When Cu3ZnSSe3 (Pm) is calculated with PET-OMat-S (machine-learned potential), the lowest optical phonon at the zone centre (negative if imaginary) is 49.87 cm⁻¹. We ran DFT (PBEsol) on CoNiCu2 (P4mm) (-1.2% biaxial strain in the (001) plane) and found that its net magnetic moment is 0.5 μB/atom. When Ge3HfO8 (P2/m) is calculated with GW (G0W0 from PBE), the calculated band gap is 3.4 eV. We ran DFT (PBE) on CaBe3Co (Cmcm) and found that its volume is 13 Å³/atom.